Computed values

Calculations on gaseous Ga(NMe2)⁺ (doublet, cation of: (dimethylamido)gallium) with ωB97X-D3(BJ) yield an E_ZPE of 2.160 eV. Calculations on an O atom (bonded to 3 Ga; 2.94 Å from the defect) at an O vacancy holding one H (charge -1; as H on metal; the missing O was bonded to 3 Ga; nearest metals Ga at 1.3 Å, Ga at 1.8 Å, Ga at 2.5 Å, Ga at 3.0 Å and Ga at 3.1 Å) in amorphous Ga2O3 with LAK on r2SCAN geometries (remark: such values missed their lab check; a learned potential made the glass; metals trap two of the electrons, and in HSE06 such forms are almost never as stable as charge +1) yield a ¹⁷O QCC (C_Q) of 4.64 MHz. Calculations on a molybdenum substitutional on yttrium (MoY) in Y3Al5O12 garnet with DD-RSH-CAM (remark: less sure for a partly filled d or f shell; the host's gap may be too wide) yield a (0/-) defect level above the top of the valence band of 6.21 eV and a (0/-) defect level below the bottom of the conduction band of 1.88 eV. Calculations on the gas-phase reaction La(NEtMe)3 → LaH(NEtMe)2 + MeN=CHMe with ωB97M(2)//PBE0-D3(BJ) (remark: not checked against measurements; the saddle lies below the separated products) yield a one-step enthalpic barrier at 298 K of 88.8 kJ/mol. Calculations on a cobalt substitutional on hafnium (CoHf) in monoclinic HfO2 with r2SCAN (remark: this charge state isn't settled) yield a Bader charge of the Co atom in charge state 0 of 1.67 e. Calculations on the reaction CH3O3S* + H2 → MeSO3H + H* at a full inhibitor layer of methanesulfonic acid (bound by MeSO3H + NH2* → CH3SO3* + NH3; 3.4 per nm²) on amorphous Si3N4 with 4.3 NH2 and 4.3 NH per nm² (1.16 nm² cell, gas at 10 Pa) with transition-state theory on ωB97M-V//r2SCAN+rVV10 (remark: r2SCAN+rVV10 missed its lab check on layers' densities and losses; its edge-sharing tetrahedra may be unusually reactive; one patch of a glass that a learned potential made; the loss may only thin the layer; the slab has a lower form) yield a log10 of the site-normalized net reaction rate in s⁻¹ at 150 °C, with competing channels neglected of -25.2, a log10 of the site-normalized net reaction rate in s⁻¹ at 250 °C, with competing channels neglected of -20.0, a log10 of the site-normalized net reaction rate in s⁻¹ at 350 °C, with competing channels neglected of -16.5 and a log10 of the site-normalized net reaction rate in s⁻¹ at 450 °C, with competing channels neglected of -13.9. With TASK on r2SCAN+rVV10 geometries, we obtain for a zero-bias junction of FE Hf0.5Zr0.5O2(001) (Pca2_1) with Ti-terminated TiN(111) on both sides (8 cation planes thick, ordered alloy, rock-salt TiN strained to fit the film, abrupt single-domain model, polarization counted from cubic fluorite, with 1/6 O removed for each outermost cation at its top interface) (remark: not checked against measurements; a band edge is near the Fermi level in r2SCAN+rVV10, so carriers may spill into the film) a difference in electron barrier height averaged over both contacts (upward minus downward polarisation) of -0.14 eV. With dielectric-dependent range-separated hybrid r2SCAN, we obtain for a single S atom adsorbed on free-standing pentagonal PdS2 monolayer a stable charge state at midgap Fermi level of 0.00 e and a lone stable charge state of 0.00 e. Calculations on the reaction C5H7O2* + H2O → Hacac + OH* at a full inhibitor layer of acetylacetone (enol) (bound by Hacac → C5H7O2* + ½ H2; 3.3 per nm²) on Mo(110) (clean surface) (lateral cell area 1.54 nm², under 10 Pa of gas) with transition-state theory on r2SCAN+rVV10 (remark: this method missed its lab check on layers' densities and losses; a higher saddle may lie on the way; includes a rearrangement of the surface; the loss may only thin the layer; the reference surface relaxed to a lower form; with estimated vibrations) yield a log10 of the site-normalized net reaction rate in s⁻¹ at 150 °C, with competing channels neglected of -13.0, a log10 of the site-normalized net reaction rate in s⁻¹ at 250 °C, with competing channels neglected of -8.9, a log10 of the site-normalized net reaction rate in s⁻¹ at 350 °C, with competing channels neglected of -6.2 and a log10 of the site-normalized net reaction rate in s⁻¹ at 450 °C, with competing channels neglected of -4.2. With LAK with a full core hole on r2SCAN geometries, we obtain for an O atom (neighbours Ga at 1.85 Å (which has 4 O), In at 2.12 Å (5 O), In at 2.15 Å (5 O); 3.6 Å from the defect) at an O vacancy (charge 0; the missing O was bonded to 3 In and 1 Ga; nearest metals Ga at 1.4 Å, In at 1.9 Å, In at 2.2 Å, In at 2.6 Å and Ga at 3.4 Å) in amorphous InGaZnO4 (1 eV broadening, energy scale calibrated to ZnO's measured peak) (remark: such values missed their lab check; a learned potential made the glass) an O K-edge onset energy (σ = 0.25 Mb) of 531.88 eV, a centre of gravity of the oxygen K-edge X-ray absorption spectrum over 528–548 eV of 538.49 eV, a 1st peak energy in O K-XANES (of 2 peaks) of 533.3 eV and an O K-edge XAS peak position (peak 2 of 2) of 539.1 eV. With LAK on r2SCAN geometries, we obtain for crystalline InP (F-43m) containing 6.25 Ge_In impurities per hundred In sites (1.2×10²¹ cm⁻³) (without spin-orbit coupling, r2SCAN+rVV10 cell size and shape kept as before doping, periodically spaced neutral dopants) (remark: not checked against measurements; its carriers are neither clearly free nor bound) an E_V(doped) − E_V(undoped) with the host cores aligned of -0.057 eV, an unfolded spectral weight of the valence band maximum of 98 %, a proportion of the VBM wavefunction residing on Ge of 0.7 % and a valence band edge spin splitting (minority minus majority) of 0.029 eV. With ωB97M-V//r2SCAN+rVV10, we obtain for SiH3(NMe2) adsorbed on bare Ge(100), with buckled dimers (p(2×2)) (molecular adsorption, coverage 0.78 nm⁻²) (remark: the same calculation in r2SCAN+rVV10 missed its lab check) a binding energy to the surface (negative if bound) of -1.58 eV. Calculations on Br on Se's site in cristobalite-like GeSe2 [I-42d] with HSE06 yield a nearest-neighbor Br-Ge distance (charge state +1) of 2.52 Å, an off-centre displacement of the Br atom at charge +1 of 0.16 Å, a nearest-neighbor Br-Ge distance (charge state -1) of 2.31 Å and an off-centre displacement of the Br atom at charge -1 of 0.25 Å. With PBEsol (partly with r2SCAN force constants) + T-matrix and Boltzmann transport, we obtain for interstitial Ni in zinc-blende BP [F-43m] (neutral) (remark: the same calculation in r2SCAN missed its lab check) a lattice thermal conductivity at 300 K for a defect concentration of 1 × 10¹⁷ cm⁻³ of 492 W m-1 K-1, a lattice thermal conductivity at 300 K for a defect concentration of 1 × 10¹⁸ cm⁻³ of 473 W m-1 K-1, a lattice thermal conductivity at 300 K for a defect concentration of 1 × 10¹⁹ cm⁻³ of 392 W m-1 K-1, a k_ph (300 K, defect conc. 1e20 cm⁻³) of 209 W m-1 K-1 and a κ_L at 300 K with 1 × 10²¹ defects/cm³ of 63.8 W m-1 K-1. Calculations on gaseous AlH2(NMe3) (name: dihydrido(trimethylamine)aluminium) with ωB97M-V//ωB97X-D3(BJ) yield an Al 3p character of the orbital vacated on vertical ionization of 62 %, an Al 3s character of the orbital vacated on vertical ionization of 19 %, a H 1s character of the orbital vacated on vertical ionization of 10 %, a share of the vertical-ionization hole orbital not accounted for by the isolated atoms' occupied shells of 7 % and a hole-orbital RMS radius (vertical ionisation) of 1.8 Å. With HSE06, we obtain for nitrogen at an interstitial site (N_i) in ordered Ge0.25Si0.75 [P-4m2, no. 115] (chemically ordered alloy, elemental reservoirs (Δμ_i = 0 for all species)) (remark: a lower state may be missing; not checked against measurements) a formation energy with the Fermi level at midgap of 1.35 eV, a most stable charge state with the Fermi level at midgap of 0.00 e, a formation energy (charge +1, Fermi level at VBM) of 1.22 eV, a formation energy (charge 0, Fermi level at VBM) of 1.35 eV and a formation energy (charge -1, Fermi level at VBM) of 2.11 eV.